DFT results

## Al2O3 (R3m), biaxially strained by -1.5% in the (0001) plane
PET-MAD-S 1.6 (machine-learned potential) results
energy relative to the unstrained cell: 7.720 meV/atom
mean in-plane stress, positive in tension: -9.409 GPa

## LaPtIn3 (I4mm), biaxially strained by -1% in the (001) plane
PBEsol results
remark: without LO-TO splitting
highest zone-center phonon frequency: 193 cm-1